At the r2SCAN level, ordered Mg$_{0.5}$Cd$_{0.25}$Zn$_{0.25}$Te in #8 (+0.75% uniaxial strain along [010]) (remark: without LO-TO splitting) shows a highest zone-center phonon frequency of 265 cm⁻¹. According to OFR2, Zr$_{3}$Pt$_{2}$LiZn$_{3}$ in #189 (on the lattice of Zr3Pt2PdZn3) has a density of states within about 0.2 eV of the Fermi level of 0.569 states/eV per atom. At the PET-OMAD-S (machine-learned potential) level, ordered MgSe$_{0.5}$Te$_{0.5}$ in #166 (at 1 GPa) shows a volume of 22.5 Å³ per atom. At the PBEsol level, SrPtGe$_{2}$ in #166 shows an elastic constant C13 of 44.73 GPa, an elastic constant C33 of 81.61 GPa, an elastic constant C44 of 38.94 GPa, a Drude plasma energy (mean over directions) of 4.580 eV, a Drude plasma energy (in the basal plane) of 4.995 eV and a Drude plasma energy (along c) of 3.609 eV.